DFT results

Pd$_{5}$Co$_{3}$ [P4/mmm], (001)-plane biaxial strain: +3%, cell clamped out of plane by PET-OMat-S (machine-learned potential) → E(ε) − E(0) 25.12 meV per atom, average in-plane normal stress (+ tensile, − compressive) 9.083 GPa
MgSr$_{3}$Ba$_{4}$Ge$_{4}$ [Pm], +1.5% (001) biaxial strain by MACE-MPA-0+D3(BJ) (machine-learned potential) → E(ε) − E(0) 2.065 meV per atom, average in-plane normal stress (+ tensile, − compressive) 0.650 GPa
AgAlO2 [P63/mmc], +2.4% shear strain between [11-20] and [1-100] by WC → E(ε) − E(0) 2.194 meV per atom, tangential stress 2.623 GPa
SnTi$_{2}$Ca$_{2}$O$_{8}$ [C2/m], under uniaxial strain of +3% in the [001] direction by r2SCAN+D3(BJ)-ATM → E(ε) − E(0) 7.025 meV per atom, uniaxial stress σ (positive in tension) 5.948 GPa
ZrTe$_{5}$ [Cmcm], under +2.25% shear between [001] and [010] by rev-vdW-DF2 → E(ε) − E(0) 0.085 meV per atom, tangential stress 0.034 GPa
LuF$_{3}$ [Pm$\bar{3}$m], under uniaxial strain of +1.2% in the [001] direction by r2SCAN+D4 → E(ε) − E(0) 1.456 meV per atom, uniaxial stress σ (positive in tension) 2.680 GPa
PbZrMg$_{2}$O$_{6}$ [R3], +2% (0001) biaxial strain by MACE-MPA-0+D3(BJ) (machine-learned potential) → E(ε) − E(0) 8.535 meV per atom, average in-plane normal stress (+ tensile, − compressive) 5.595 GPa
Hg$_{4}$SSe$_{2}$Te [R3m], +0.75% (10$\bar{1}$0) biaxial strain by DFT (r2SCAN) → E(ε) − E(0) 0.542 meV per atom, average in-plane normal stress (+ tensile, − compressive) 0.436 GPa
Ga$_{4}$CaO$_{7}$ [C2/c], under +4.5% shear between [100] and [010] by DFT-PBEsol → E(ε) − E(0) 1.751 meV per atom, tangential stress 0.919 GPa
FePd$_{3}$Co$_{2}$ [Pmm2], under uniaxial strain of -0.5% in the [001] direction by EAM (force field) → E(ε) − E(0) 0.144 meV per atom, uniaxial stress σ (positive in tension) -0.706 GPa
Pt2Al [Pmma], -2% biaxial strain in the (100) plane by MACE-MPA-0 (machine-learned potential) → E(ε) − E(0) 13.01 meV per atom, average in-plane normal stress (+ tensile, − compressive) -7.027 GPa
CrMo$_{8}$ [I4/mmm], (001)-plane biaxial strain: +2%, cell clamped out of plane by PET-OMAD-S (machine-learned potential) → E(ε) − E(0) 21.20 meV per atom, average in-plane normal stress (+ tensile, − compressive) 10.94 GPa
Ta3Sn [Pm-3n], +2% biaxial strain in the (110) plane, other dimensions held by CHGNet 0.3.0 (machine-learned potential) → E(ε) − E(0) 17.20 meV per atom, average in-plane normal stress (+ tensile, − compressive) 6.918 GPa
wurtzite GeC, (0001)-plane biaxial strain: -2.25%, cell clamped out of plane by DFT (LDA) → E(ε) − E(0) 21.04 meV per atom, average in-plane normal stress (+ tensile, − compressive) -13.24 GPa
Fe$_{2}$CoMn [P4/mmm], under uniaxial strain of +0.75% in the [001] direction by MACE-MPA-0 (machine-learned potential) → E(ε) − E(0) 0.232 meV per atom, uniaxial stress σ (positive in tension) 0.836 GPa
CrCsTe$_{2}$ [R3m], +0.5% (0001) biaxial strain by MACE-MPA-0 (machine-learned potential) → E(ε) − E(0) 0.344 meV per atom, average in-plane normal stress (+ tensile, − compressive) 0.322 GPa